Calculated properties

r2SCAN ΔSCF on r2SCAN+rVV10 geometries predicts that a C atom (bonded to 3 H and C; one of 2 alike) of intact adsorbed acetylacetone (enol) on pristine (0001) facet of hexagonal-phase La2O3 (at a coverage of 0.83/nm²) (remark: not checked against measurements; at best metastable, as a reacted form is lower; a little less sure, as it converged slowly) has a C 1s binding energy shift referenced to gas-phase 2,4-pentanedione (C bonded to 3 H and C), mean over 2 such atoms of -1.59 eV and a final-state (screening) part of the C 1s shift (relative to C bonded to 3 H and C in gaseous Hacac, a mean over 2 such atoms) of -1.17 eV. rev-vdW-DF2 gives Hf on B's site in free-standing monolayer h-BN (remark: depends on the cell's size; the electrons may not be bound; the conduction band edge is a weakly bound state; such values missed their lab check) a (0/-) level's depth below the conduction band minimum of -0.35 eV. RPBE predicts that interstitial F at the metastable form of the Σ5 (310)[001] symmetric tilt grain boundary in θ-CuAl2 (Γ = 1/0.91 atoms/nm²) (remark: not checked against measurements) has a Rice-Wang change in work of separation per solute atom, solute at its most stable site on either fracture surface (negative if embrittling) of -0.93 eV. RPBE//rev-vdW-DF2 gives the reaction CH3CH(CH3)OH* → CH3CH(CH2)OH* + H* on Ru(0001) precovered with 2.9 TMM per nm² (1.02 nm² cell, tmm: trimethylenemethane) a transition-state energy relative to the gas-phase reactant of 2.86 eV. harmonic transition-state theory on r2SCAN+rVV10//rev-vdW-DF2 gives the reaction Hf(NH2)Cp2Cl2* → HfCp2Cl2* + NH2* on Hf/N-terminated HfN(100) (remark: the same calculation in rev-vdW-DF2 missed its lab check on barriers; an adsorbate's ring lies on the surface, and has nearly left its metal) a log10 of the forward rate constant in s⁻¹ at 200 °C of -5.1, a log10 of the forward rate constant in s⁻¹ at 300 °C of -1.9 and a log10 of the forward rate constant in s⁻¹ at 400 °C of 0.4. DFT (PBEsol) gives the band of the antisymmetric C-H stretch of CH2 bonded to C and O (mixed with the antisymmetric C-H stretch of CH3 bonded to C; one mode per cell) at the reacting site after the step O-H* + SiMe3(OEt) → O-SiMe2(OEt)* + CH4 on amorphous SiO2 surface with 4.1 OH groups per nm² (simulation cell of 1.5 nm²) (remark: such values missed their lab check in r2SCAN+rVV10; one small patch, and a learned potential made the glass; the product may have lower forms) a harmonic vibrational frequency of 2997 cm-1. DFT (r2SCAN) predicts that Cr on Ti's site in rutile TiO2 [P42/mnm] (charge +2) (remark: such values missed their lab check) has an O 1s XPS binding energy shift from the pristine host (initial-state approximation, one atom 3.6 Å away from the defect center) of -0.04 eV and an O 1s XPS binding energy shift from the pristine host (initial-state approximation, one atom 4.7 Å away from the defect center) of 0.17 eV. LAK on r2SCAN geometries predicts that Pmc2₁ MgZnO2 with an Ce-for-Mg substitution level of 3.12% (6.6×10²⁰ cm⁻³) (ordered alloy, neutral dopants in a periodic supercell, undoped r2SCAN lattice parameters, without SOC) (remark: the same calculation in HSE06 missed its lab check) has a rigid-band electron optical mass along [100] of the dopant-free host at the same carrier concentration of 0.432 mₑ, a rigid-band electron optical mass along [010] of the dopant-free host at the same carrier concentration of 0.449 mₑ and a m*_opt ∥ c (undoped host, rigid bands, same n) of 0.442 mₑ. r2SCAN+rVV10 predicts that one H2O molecule in amorphous MgAl2O4 (at one cell's lowest site, centred 1.85 Å from the nearest atom of the undisturbed glass, closest contact H to O 1.48 Å, at rest) (remark: a learned potential made the glass; bonds of the glass change; for the intact gas, which may also react with the glass) has a q_Bader(molecule) of -0.10 e, a max. bond length (molecule) of 1.028 angstrom, a largest atomic displacement u_max (glass atoms only) of 0.58 angstrom and a glass deformation energy E_def of 0.90 eV. r2SCAN+rVV10 predicts that initially bare α-MoO3(010), after adsorbing 10.8 HF per nm² (1.29 nm² cell) (remark: a rebuilt layer, which a real surface needn't reach; the slab may be too thin) has an average Bader atomic charge before the modification, for lifted surface Mo bonded to 5 of the added F of 2.80 e and a mean Bader charge after the modification, lifted surface Mo bonded to 5 F of the added atoms of 3.04 e. rev-vdW-DF2 predicts that Ti substituting for one Al atom in the outermost atomic layer of Al-terminated NiAl(100) (remark: this method missed its lab check on pure metals; the clean slab may be magnetic) has a substitution energy E_sub (Ti on the Al site, elemental solid reference states) of 0.38 eV. DFT (r2SCAN) predicts that Hf0.5Zr0.5O2 (Pca2₁) doped with Ce at 12.5% of the cation sublattice ((111) layer under equibiaxial strain of -2%, one Hf14Zr14Ce4O64 special quasi-random cell, domain-wall-free switching through Pbcm with oxygen displaced across the cation layers) (remark: not checked against measurements) has a ferroelectric switching barrier of 147.1 meV per formula unit, an energy of the polarization-reversed state with respect to the starting state, for a fixed dopant arrangement of 8.4 meV per formula unit and a P_sp (half the switching charge along c) of 70.8 μC cm⁻². PBEsol ΔSCF on r2SCAN+rVV10 geometries predicts that a C atom (in C8H13Pt; bonded to 3 H and C) of reacted Pt(MeCp)Me3 (split into C8H13Pt (on Ge and Si) and CH3 (on Si)) on clean p(2×2)-reconstructed Si0.5Ge0.5(100) surface with asymmetric dimers (at a coverage of 0.82/nm²) (remark: not checked against measurements; one random arrangement of the alloy; other products may be lower) has a core-level C 1s binding-energy shift (relative to C bonded to 3 H and C in gaseous Pt(MeCp)Me3) of -0.66 eV. r2SCAN-D4//ωB97X-D3(BJ) predicts that the reactant complex of the gas-phase abstraction Ti(N(CH3)2)2Cl2 + SiH3 → Ti(N(CH3)2)2Cl + SiH3Cl (doublet state) (remark: not checked against measurements) has an enthalpy change from the free reactants at 298 K of -17.1 kJ/mol. r2SCAN+rVV10 predicts that a surface O atom (bonded to 3 Zr, and to Hf of the adsorbate; 0.8 Å below the adsorbate-free surface's top heavy atom) beside the adsorbed product of the step Hf(NMe2)3* → Hf(NMe2)2* + NMe2* (earlier: Hf(NMe2)4 dissociates at its bond to NMe2) on bare monoclinic ZrO2(-111) (coverage 0.75 per nm²) (remark: the product may have lower forms) has a shortest O–Zr bond length of 2.18 angstrom, a max. O-Zr bond distance of 2.33 angstrom and an interatomic distance of the O-Hf bond (substrate to adsorbate) of 2.17 angstrom. PBEsol on r2SCAN geometries predicts that the Hf_Si defect in CoSi2 [Fm-3m] (chemical potentials bounded by the elemental phases or spontaneous vacancy formation, competing compounds not considered) (remark: not checked against measurements) has a dissolution energy of Hf from bulk Hf (Co-rich) of -0.07 eV and a dissolution energy of Hf from bulk Hf (Si-rich) of 0.80 eV. ωB97M(2) with measured sublimation enthalpies gives the reaction Ni(Me-amd)2(g) + 2 SiH(CH3)3(g) → Ni(s) + 2 [CH3][N]1[SiH]2[N]([CH3])[C]12[CH3](g) + 3 C2H6(g) (Me-amd: N,N'-dimethylacetamidinate) (remark: the same calculation in ωB97M-V missed its lab check) an enthalpy of reaction at 298 K of 2.21 eV. DFT (r2SCAN) gives a Ge dangling bond (backed by three Si) near the interface of SiO2 on relaxed Si0.75Ge0.25(001) (0.5 Å into the Si0.75Ge0.25 from interface 2, total charge +1, reaction: Ge-H + H on an anion → bare Ge + H2) (remark: one path at one site in one model; may include a change elsewhere in the stack; the same calculation in HSE06 missed its lab check) an E_a (forward) of 0.52 eV, a backward barrier of 0.23 eV and a reaction energy of 0.30 eV. r2SCAN+rVV10 predicts that the etch step (*Si)(*SiH)Si(OH)2 + H2O(g) + NH3(g) → (*Si)Si(OH)3 + *SiH2 + NH3(g) (H2O breaking the Si-Si chain bond, with NH3 as the proton's relay; once the site has reacted with 1 H2O) on Si(110), with one H on each top Si atom (1.25 nm² cell) (remark: other bonds change too; the saddle covers only a later part of the step) has a zero-point correction to the activation barrier (from an intermediate) of -0.06 eV and a vibrational zero-point correction to the saddle-point energy relative to the infinitely separated reactants of 0.17 eV. transition-state theory on HSE06-D3(BJ)//r2SCAN+rVV10 predicts that the etch step (*Ge)2(*GeBr)GeBr + H2O(g) → (*Ge)2GeBr(OH) + *GeHBr (H2O breaking the Ge-Ge dimer bond) on Ge(100)-(2×1), with one Br on each dimer atom (1.28 nm² cell) (remark: r2SCAN+rVV10 missed its lab check on barriers) has a log10 of the reaction rate per free site in s⁻¹ from the gas phase at 1 Torr and 25 °C of -21.2, a log10 of the reaction rate per free site in s⁻¹ from the gas phase at 1 Torr and 250 °C of -11.3, a log10 of the reaction rate per free site in s⁻¹ from the gas phase at 1 Torr and 600 °C of -5.9, a base-10 logarithm of the first-order rate constant in s⁻¹ for reaction of the adsorbed reactant at 25 °C of -17.3, a base-10 logarithm of the first-order rate constant in s⁻¹ for reaction of the adsorbed reactant at 250 °C of -4.7 and a base-10 logarithm of the first-order rate constant in s⁻¹ for reaction of the adsorbed reactant at 600 °C of 2.0. hybrid DFT (HSE06) gives the Zr_Cd defect in zinc-blende CdTe (N↑ − N↓ equivalent to 0 μB at q = +2 and 1 μB at q = +1) a generalized coordinate change ΔQ, charge states +2/+1 of 3.03 amu^½ Å and a ΔR_max between charge states +2 and +1 of 0.07 angstrom. DFT (r2SCAN) predicts that the S_O-N_O complex in monoclinic Ga2O3 (charge +3, at a 3-fold site of O, C1 symmetry, local vibrational mode: the only one, shared by the defect's N and S) (remark: its lab check passed, but had no case like this) has a harmonic frequency of 909 cm-1, a vibrational wavenumber in the harmonic approximation using a cell with 80 sites and a single k point of 896 cm-1, an ω_harm (³²S → ³⁴S at the defect S atom) of 902 cm-1 and a harmonic wavenumber after ¹⁴N → ¹⁵N isotopic substitution at the defect N atom of 889 cm-1. harmonic transition-state theory on rev-vdW-DF2 predicts that the reaction SiH2Cl2* → SiHCl2* + H* on Si-terminated C54-TiSi2(111) precovered with 1.7 C6H6 per nm² (1.82 nm² cell) (remark: this method missed its lab check on clean surfaces' barriers; it may split as it lands) has a log10 of the forward rate constant in s⁻¹ at 200 °C of 12.2, a log10 of the forward rate constant in s⁻¹ at 300 °C of 12.4 and a log10 of the forward rate constant in s⁻¹ at 400 °C of 12.5. HSE06 on r2SCAN geometries gives a Zn atom (bonded to 5 O; 3.83 Å from the defect) at an O vacancy holding two H (charge 0; as two H on metals; the missing O was bonded to 2 In, 1 Ga and 1 Zn; nearest metals Zn at 1.7 Å, Ga at 2.0 Å, In at 2.8 Å, In at 2.8 Å and In at 3.2 Å) in amorphous mixed oxide of indium, gallium and zinc in the atomic proportions 3:2:1 (remark: such values missed their lab check; a learned potential made the glass; includes a lasting rearrangement of the glass) a zinc-67 quadrupolar coupling C_Q of -23.7 MHz.